We ran DFT-r2SCAN on Ni2RhZn4 (space group I4/mmm) and found that its hyperbolic window width is 0.00 eV and its ⟨ε_2^inter⟩ (800–2500 nm) is 32. We ran DFT-r2SCAN on ScNbRh6 (space group Fm-3m) and found that its N_3d(E_F) of Sc in states/(eV·Sc atom) is 0.17, its N_4d(E_F) of Nb in states/(eV·Nb atom) is 0.40 and its N_4d(E_F) of Rh in states/(eV·Rh atom) is 0.59. When TlBiSnCl6 (space group P42nm) is calculated with r2SCAN+rVV10, the Sn 5s orbital occupancy per atom is 1.9, the centroid of the occupied Sn 5s PDOS (E_VBM = 0) is -4.82 eV, the Sn 5p orbital occupancy per atom is 1.3, the Cl 3p orbital occupancy per atom is 5.4 and the centroid of the occupied Cl 3p PDOS (E_VBM = 0) is -2.72 eV. When tetragonal FeRuRh₂ (space group P4/mmm, no. 123) is calculated with DFT-r2SCAN, the rhodium electric field gradient (V_zz) is 0.89 ×10²¹ V/m² and the Rh-site field-gradient asymmetry parameter is 0.00. When EuGaSnH (space group P3m1) is calculated with DFT-r2SCAN, the magnetization M is 1.75 μB/atom. We ran DFT-r2SCAN on rhombohedral Hf₃MoC₄ (space group R3̄m, no. 166) and found that its DOS at E_F is 0.21 per eV per atom. We ran DFT-r2SCAN on orthorhombic YScNi₂ (space group Amm2, no. 38) and found that its bare Drude plasma energy is 4.07 eV, its lowest unscreened intraband plasma energy over electric-field directions is 2.91 eV, its lowest volume plasmon energy E_p is 7.56 eV, its plasmonic FOM (−Re ε/Im ε) at 633 nm is 0.21, its α_s (opaque sample) is 40 % and its visible transmittance T_vis at a film thickness of 10 nm is 25 %. When tetragonal NiRuIrPt (space group P4mm, no. 99) is calculated with DFT-r2SCAN, the compression modulus is 286 GPa. We ran DFT-r2SCAN on monoclinic NiPd₂As₄ (space group C2/m, no. 12) and found that its imaginary part of the interband dielectric function at 0.5 eV is 67, its imaginary part of the interband dielectric function at 0.75 eV is 67, its imaginary part of the interband dielectric function at 1 eV is 46, its imaginary part of the interband dielectric function at 1.25 eV is 36, its imaginary part of the interband dielectric function at 1.5 eV is 32 and its imaginary part of the interband dielectric function at 2 eV is 25. We ran r2SCAN+U+rVV10 on monoclinic Rb₂KCrBr₆ (space group P2₁/c, no. 14) and found that its Br 4p orbital occupancy per atom is 5.6 and its centroid of the occupied Br 4p PDOS (E_VBM = 0) is -1.13 eV. When rhombohedral Ca₃NiMnO₆ (space group R3̄c, no. 167) is calculated with r2SCAN+U, the modulus of the nickel nuclear quadrupole coupling e²Qq/h is 18.2 MHz, the highest Ni NQR frequency is 9.09 MHz, the manganese electric field gradient (V_zz) is -0.37 ×10²¹ V/m², the Mn-site field-gradient asymmetry parameter is 0.00, the modulus of the manganese nuclear quadrupole coupling e²Qq/h is 2.93 MHz and the highest Mn NQR frequency is 0.878 MHz. We ran DFT-r2SCAN on monoclinic SrPd₂InSn (space group P2₁/m, no. 11) and found that its volume-normalised absorption cross-section of a small spherical particle in water over 400–700 nm is 36 μm²/μm³ and its volume-normalised absorption cross-section of a small spherical particle in water over 700–1350 nm is 4.5 μm²/μm³.